crystal	symmetry	case	theory	electronic density of states near the Fermi level (within about 0.2 eV) [states/eV per atom]
Zr₂RuGe₂(100) surface	P4/mbm	6.4 Å slab	DFT-PBEsol	0.691